DFT results

| Formula | System | Theory | Remark | Minimum bond distance r_min(Co–Co) [Å] | Maximum bond distance r_max(Co–Co) [Å] | Interatomic distance of the Co-C bond (substrate to adsorbate) [Å] | Interatomic distance of the Co-Mo bond (substrate to adsorbate) [Å] |
|---|---|---|---|---|---|---|---|
| clean Co(0001) | surface Co atom (bonded to 9 Co, and to C and Mo of the adsorbate; 0.1 Å above the adsorbate-free surface's top heavy atom; one of 3 alike) beside the adsorbed product of the step Mo(CO)6 → Mo(CO)5* + CO*, adsorption density 1.19 nm⁻² | r2SCAN+rVV10 | the product may have lower forms | 2.41 | 2.53 | 2.25 | 2.67 |